DFT results

1. orthorhombic LaRu2Si (Cmcm): PET-MAD-S 1.6 (machine-learned potential) lowest optical phonon at the zone centre (negative if imaginary) 64.38 cm⁻¹